Calculated properties

compound	space group	functional	heat of formation [eV atom⁻¹]
Am4Cr3MgO12	P-1, triclinic	r2SCAN+U	-2.94